rhombohedral Ga2InSc2N5 [R-3m], +2.25% biaxial strain in the (0001) plane, other dimensions held by PBE -> ΔE vs. the undeformed cell 15.97 meV per atom, mean in-plane stress σ∥ (positive = tensile) 9.882 GPa
NbVS4, 2D sheet, +2% biaxial strain in its plane by PBEsol (remark: doubtful) -> ΔE vs. the undeformed cell 3.997 meV per atom, average in-plane stress (tensile positive) 2.246 N/m
tetragonal NiCo3Si8 [I4/mmm], -2% biaxial strain in the (001) plane by GFN1-xTB (tight binding) -> ΔE vs. the undeformed cell 5.316 meV per atom, mean in-plane stress σ∥ (positive = tensile) -2.751 GPa
cubic titanium orthosilicate [F-43m], +1.5% biaxial strain in the (001) plane by SevenNet-0+D3(BJ) (machine-learned potential) -> ΔE vs. the undeformed cell 2.297 meV per atom, mean in-plane stress σ∥ (positive = tensile) 1.184 GPa
tetragonal niobium dioxide [I4_1/a], +0.75% biaxial strain in the (001) plane by PBEsol -> ΔE vs. the undeformed cell 1.201 meV per atom, mean in-plane stress σ∥ (positive = tensile) 2.535 GPa
monoclinic Si3GeC2 [Cc], +2.4% biaxial strain in the (001) plane, other dimensions held by CHGNet 0.3.0 (machine-learned potential) -> ΔE vs. the undeformed cell 18.42 meV per atom, mean in-plane stress σ∥ (positive = tensile) 8.759 GPa
tetragonal hafnium titanate [I4_1md], +2.25% biaxial strain in the (001) plane, other dimensions held by SevenNet-0 (machine-learned potential) -> ΔE vs. the undeformed cell 13.74 meV per atom, mean in-plane stress σ∥ (positive = tensile) 7.795 GPa
monoclinic AuTeI [P2_1/c], +3% biaxial strain in the (010) plane by SevenNet-l3i5+D3(BJ) (machine-learned potential) (remark: doubtful: it relaxed to a cell whose proportions differ from the given one's by over 8%) -> ΔE vs. the undeformed cell 4.857 meV per atom, mean in-plane stress σ∥ (positive = tensile) 0.836 GPa
hexagonal NbZrN2 [P-6m2], +3% biaxial strain in the (0001) plane by SevenNet-l3i5 (machine-learned potential) -> ΔE vs. the undeformed cell 31.54 meV per atom, mean in-plane stress σ∥ (positive = tensile) 13.90 GPa
zinc telluride, +1.6% biaxial strain in the (001) plane by rSCAN -> ΔE vs. the undeformed cell 2.682 meV per atom, mean in-plane stress σ∥ (positive = tensile) 1.063 GPa
Rh2NiCu2Al5 [C2/m], +0.8% uniaxial strain along [010] by SevenNet-0 (machine-learned potential) -> ΔE vs. the undeformed cell 0.308 meV per atom, uniaxial stress (+ tensile, − compressive) 0.863 GPa
1T-hafnium diselenide, -1.5% biaxial strain in the (0001) plane by r2SCAN+rVV10 -> ΔE vs. the undeformed cell 5.643 meV per atom, mean in-plane stress σ∥ (positive = tensile) -2.377 GPa
CuAu-I-type Ga2SbAs, +3.38% shear strain between [110] and [001] by PBE -> ΔE vs. the undeformed cell 3.812 meV per atom, shear stress τ 1.365 GPa
InN [F-43m], -1% uniaxial strain along [111] by PBE -> ΔE vs. the undeformed cell 1.054 meV per atom, uniaxial stress (+ tensile, − compressive) -1.920 GPa
cubic TiZrBa2O6 [Fm-3m], +0.8% biaxial strain in the (110) plane by SevenNet-l3i5+D3(BJ) (machine-learned potential) -> ΔE vs. the undeformed cell 1.742 meV per atom, mean in-plane stress σ∥ (positive = tensile) 2.466 GPa
t-zirconium dioxide, -2.4% biaxial strain in the (001) plane, other dimensions held by MACE-MPA-0 (machine-learned potential) -> ΔE vs. the undeformed cell 23.73 meV per atom, mean in-plane stress σ∥ (positive = tensile) -14.26 GPa
MnNi [Amm2], +2% uniaxial strain along [010] by PET-OMat-S (machine-learned potential) -> ΔE vs. the undeformed cell 1.939 meV per atom, uniaxial stress (+ tensile, − compressive) 2.562 GPa
willemite-II silicon nitride, +3% biaxial strain in the (111) plane by PBE -> ΔE vs. the undeformed cell 31.09 meV per atom, mean in-plane stress σ∥ (positive = tensile) 16.27 GPa
B20 cobalt monosilicide, +1.5% biaxial strain in the (111) plane, other dimensions held by PET-MAD-S 1.6 (machine-learned potential) -> ΔE vs. the undeformed cell 7.183 meV per atom, mean in-plane stress σ∥ (positive = tensile) 7.032 GPa
trigonal AlGa2As3 [P3m1], +1% uniaxial strain along [11-20] by MACE-MPA-0 (machine-learned potential) -> ΔE vs. the undeformed cell 0.672 meV per atom, uniaxial stress (+ tensile, − compressive) 0.909 GPa
Cd2ZnSSe2 [Cm], +2% biaxial strain in the (100) plane, other dimensions held by PBEsol -> ΔE vs. the undeformed cell 7.386 meV per atom, mean in-plane stress σ∥ (positive = tensile) 2.399 GPa
rhombohedral Ti4C3N [R-3m], -3% biaxial strain in the (0001) plane, other dimensions held by GFN1-xTB (tight binding) -> ΔE vs. the undeformed cell 34.95 meV per atom, mean in-plane stress σ∥ (positive = tensile) -21.02 GPa
trigonal MoWCr2N4 [P3m1], +2.4% biaxial strain in the (0001) plane, other dimensions held by PET-OMAD-S (machine-learned potential) -> ΔE vs. the undeformed cell 23.38 meV per atom, mean in-plane stress σ∥ (positive = tensile) 16.59 GPa
trigonal In6P3As2Sb [P3m1], -0.5% biaxial strain in the (0001) plane by MACE-MPA-0+D3(BJ) (machine-learned potential) -> ΔE vs. the undeformed cell 0.484 meV per atom, mean in-plane stress σ∥ (positive = tensile) -0.558 GPa